Computed values

Crystal & Space group & Theory & Result \\
\hline
SrZn4Si2 & Cmmm & DFT (r2SCAN) & NN Zn–Si separation 2.49 Å; NN Sr–Si separation 3.20 Å \\
triclinic Cs2LiNbS4 & No. 2 & r2SCAN+rVV10 & C11 50.8 GPa; C12 6.8 GPa; C13 12.2 GPa; C22 36.7 GPa; C23 7.6 GPa; C33 43.7 GPa \\
pyrite-type palladium diantimonide & - & DFT (r2SCAN) & DOS at EF 0.29 per eV per atom \\
YCu2Al5 & Immm & DFT (r2SCAN) & shear modulus 66.8 GPa; elastic modulus 164 GPa; Poisson ratio (ν) 0.23; density ρ 4.37 g/cc; modulus of hydrostatic compression 101 GPa; A^U 0.02 \\
monoclinic Pd8SnBi2 & No. 12 & DFT (r2SCAN) & mean interband ε″ (800–2500 nm) 40 \\
monoclinic C12H24N2O2 & No. 14 & hybrid DFT (HSE06) & calculated energy band gap 6.29 eV \\
rhombohedral Ba3ScIrO6 & No. 167 & DFT (r2SCAN) & linear pressure coefficient of Eg 22.2 meV/GPa; calculated dE_g/d ln V -2.57 eV; calculated volume deformation potential of the minimum direct band gap -2.57 eV; modulus of hydrostatic compression 116 GPa \\
orthorhombic RhZnGa & No. 47 & DFT (r2SCAN) & average Rh Bader charge -0.82 e; average Zn Bader charge 0.37 e; average Ga Bader charge 0.45 e \\